DFT results

r2SCAN+rVV10 with HSE06 band edges run on RuTe₂(100)/CaTe(100) heterojunction finished: valence band offset of RuTe₂ with respect to CaTe = -0.172 eV, conduction band offset of RuTe₂ with respect to CaTe = -1.50 eV
r2SCAN+rVV10 with HSE06 band edges run on Cu₂O(111)/ScAlN₂(100) [wurtzite (11-20)] heterojunction finished: valence band offset of Cu₂O with respect to ScAlN₂ = 1.02 eV, conduction band offset of Cu₂O with respect to ScAlN₂ = -1.24 eV
r2SCAN+rVV10 with HSE06 band edges run on Na₂S(110)/SrTiO₃(100) heterojunction, lattice match 4 finished: valence band offset of Na₂S with respect to SrTiO₃ = 1.10 eV, conduction band offset of Na₂S with respect to SrTiO₃ = 1.35 eV
r2SCAN+rVV10 with HSE06 band edges run on R-3m RbDyO2(0001) on Fd-3m Si(111), fit 2 (remark: 4f levels left out) finished: valence band offset of RbDyO₂ with respect to Si = -0.155 eV, conduction band offset of RbDyO₂ with respect to Si = 3.77 eV
r2SCAN+rVV10 with HSE06 band edges run on CuGaS₂(110)/Si(100) heterojunction, lattice match 3 finished: valence band offset of CuGaS₂ with respect to Si = -0.393 eV, conduction band offset of CuGaS₂ with respect to Si = 0.675 eV
r2SCAN+rVV10 with HSE06 band edges run on RuP₂(010)/AlF₃(011̄2) heterojunction, lattice match 2 finished: valence band offset of RuP₂ with respect to AlF₃ = 5.96 eV, conduction band offset of RuP₂ with respect to AlF₃ = -3.74 eV
r2SCAN+rVV10 with HSE06 band edges run on P₂O₅(100)/GaF₃(101̄4) heterojunction finished: valence band offset of P₂O₅ with respect to GaF₃ = 1.45 eV, conduction band offset of P₂O₅ with respect to GaF₃ = 1.30 eV
r2SCAN+rVV10 with HSE06 band edges run on Pnma Sb2S3(100) on Cmc21 HfGeTe4(010) finished: valence band offset of Sb₂S₃ with respect to HfGeTe₄ = -0.964 eV, conduction band offset of Sb₂S₃ with respect to HfGeTe₄ = 0.169 eV
r2SCAN+rVV10 with HSE06 band edges run on I4/mmm Rb2HgO2(001) on F-43m InP(110), fit 2 finished: valence band offset of Rb₂HgO₂ with respect to InP = 1.04 eV, conduction band offset of Rb₂HgO₂ with respect to InP = 3.05 eV
r2SCAN+rVV10 with HSE06 band edges run on BaMg₂Sb₂(0001)/GaAs(111)A heterojunction, lattice match 2 finished: valence band offset of BaMg₂Sb₂ with respect to GaAs = -0.0570 eV, conduction band offset of BaMg₂Sb₂ with respect to GaAs = -0.197 eV
r2SCAN+rVV10 with HSE06 band edges run on MgAl₂O₄(110)/cubic CdS(110) heterojunction finished: valence band offset of MgAl₂O₄ with respect to CdS = -1.67 eV, conduction band offset of MgAl₂O₄ with respect to CdS = 3.49 eV
r2SCAN+rVV10 with HSE06 band edges run on GaAs(110)/CsS(011) heterojunction finished: valence band offset of GaAs with respect to CsS = 0.236 eV, conduction band offset of GaAs with respect to CsS = -1.16 eV
r2SCAN+rVV10 with HSE06 band edges run on P63/mmc MoTe2(0001) on P4/nmm LaOBr(001) finished: valence band offset of MoTe₂ with respect to LaOBr = 2.77 eV, conduction band offset of MoTe₂ with respect to LaOBr = -1.04 eV
r2SCAN+rVV10 with HSE06 band edges run on Li₂S(110)/Sr₂Ta₂O₇(010) heterojunction finished: valence band offset of Li₂S with respect to Sr₂Ta₂O₇ = 2.89 eV, conduction band offset of Li₂S with respect to Sr₂Ta₂O₇ = 2.86 eV
r2SCAN+rVV10 with HSE06 band edges run on Si₃Ge(210) [diamond structure (310)]/CdGeAs₂(110) heterojunction finished: valence band offset of Si₃Ge with respect to CdGeAs₂ = 0.260 eV, conduction band offset of Si₃Ge with respect to CdGeAs₂ = 0.631 eV
r2SCAN+rVV10 with HSE06 band edges run on Ca₃AsN(110)/ZrSe₂(0001) heterojunction finished: valence band offset of Ca₃AsN with respect to ZrSe₂ = 0.583 eV, conduction band offset of Ca₃AsN with respect to ZrSe₂ = 1.37 eV
r2SCAN+rVV10 with HSE06 band edges run on CaMg₂N₂(0001)/CaSnF₆(112̄0) heterojunction, lattice match 2 finished: valence band offset of CaMg₂N₂ with respect to CaSnF₆ = 7.25 eV, conduction band offset of CaMg₂N₂ with respect to CaSnF₆ = 2.58 eV
r2SCAN+rVV10 with HSE06 band edges run on Rb₂Se₃(010)/LaN(100) heterojunction finished: valence band offset of Rb₂Se₃ with respect to LaN = -0.295 eV, conduction band offset of Rb₂Se₃ with respect to LaN = 0.607 eV
r2SCAN+rVV10 with HSE06 band edges run on Li₃TaO₄(001)/SrTiO₃(100) heterojunction finished: valence band offset of Li₃TaO₄ with respect to SrTiO₃ = -0.612 eV, conduction band offset of Li₃TaO₄ with respect to SrTiO₃ = 2.21 eV
r2SCAN+rVV10 with HSE06 band edges run on InAs(110)/BaPdS₂(110) heterojunction finished: valence band offset of InAs with respect to BaPdS₂ = 0.462 eV, conduction band offset of InAs with respect to BaPdS₂ = -0.450 eV
r2SCAN+rVV10 with HSE06 band edges run on BaAgSb(0001)/hexagonal MoTe₂(0001) heterojunction finished: valence band offset of BaAgSb with respect to MoTe₂ = 1.19 eV, conduction band offset of BaAgSb with respect to MoTe₂ = 0.341 eV
r2SCAN+rVV10 with HSE06 band edges run on Bi₂O₂Se(112)/BP(111)A heterojunction, lattice match 2 finished: valence band offset of Bi₂O₂Se with respect to BP = -0.762 eV, conduction band offset of Bi₂O₂Se with respect to BP = -1.76 eV
r2SCAN+rVV10 with HSE06 band edges run on B₆O(0001)/rhombohedral Al₂O₃(011̄2) heterojunction finished: valence band offset of B₆O with respect to Al₂O₃ = 3.28 eV, conduction band offset of B₆O with respect to Al₂O₃ = -2.12 eV
r2SCAN+rVV10 with HSE06 band edges run on Ibam Ba2ZnAs2(110) on I-42d CuGaS2(101) finished: valence band offset of Ba₂ZnAs₂ with respect to CuGaS₂ = 1.65 eV, conduction band offset of Ba₂ZnAs₂ with respect to CuGaS₂ = 0.585 eV
r2SCAN+rVV10 with HSE06 band edges run on I4/mmm KrF2(101) on P63/mmc MoTe2(0001) finished: valence band offset of KrF₂ with respect to MoTe₂ = -1.63 eV, conduction band offset of KrF₂ with respect to MoTe₂ = 1.80 eV
r2SCAN+rVV10 with HSE06 band edges run on R-3m BaSiF6(11-20) on P63/mmc MoSe2(0001) finished: valence band offset of BaSiF₆ with respect to MoSe₂ = -4.95 eV, conduction band offset of BaSiF₆ with respect to MoSe₂ = 3.97 eV
r2SCAN+rVV10 with HSE06 band edges run on LaTaO₄(100)/Si(100) heterojunction, lattice match 3 finished: valence band offset of LaTaO₄ with respect to Si = -4.18 eV, conduction band offset of LaTaO₄ with respect to Si = -0.294 eV
r2SCAN+rVV10 with HSE06 band edges run on Li₂Te(110)/monoclinic Ga₂O₃(100) heterojunction finished: valence band offset of Li₂Te with respect to Ga₂O₃ = 3.49 eV, conduction band offset of Li₂Te with respect to Ga₂O₃ = 2.24 eV
r2SCAN+rVV10 with HSE06 band edges run on InSbS₃(001)/BaGeO₃(001) heterojunction finished: valence band offset of InSbS₃ with respect to BaGeO₃ = 1.46 eV, conduction band offset of InSbS₃ with respect to BaGeO₃ = -1.90 eV
r2SCAN+rVV10 with HSE06 band edges run on BaSi₂O₅(100)/SiO₂(110) (I4̄2d) heterojunction finished: valence band offset of BaSi₂O₅ with respect to SiO₂ = 0.548 eV, conduction band offset of BaSi₂O₅ with respect to SiO₂ = -0.599 eV
r2SCAN+rVV10 with HSE06 band edges run on KNiF₃(100)/ZnAl₂O₄(100) heterojunction finished: valence band offset of KNiF₃ with respect to ZnAl₂O₄ = -0.890 eV, conduction band offset of KNiF₃ with respect to ZnAl₂O₄ = -0.686 eV
r2SCAN+rVV10 with HSE06 band edges run on cubic LaAlO₃(110)/GdScO₃(100) heterojunction (remark: 4f levels left out) finished: valence band offset of LaAlO₃ with respect to GdScO₃ = 0.0474 eV, conduction band offset of LaAlO₃ with respect to GdScO₃ = -1.37 eV